We ran PBEsol on orthorhombic GaAl2BNP3 in Amm2, No. 38 and found that its volume is 15.5 Å³/atom.

When HfTi2VSi8 in Pm is calculated with PBEsol, the volume is 14.2 Å³/atom.